First-principles data

Calculations on monoclinic VSBr in P2_1/m with r²SCAN+rVV10 yield a mean Bader charge on vanadium atoms of 1.49 e, a mean Bader charge on sulfur atoms of -0.91 e and a mean Bader charge on bromine atoms of -0.58 e.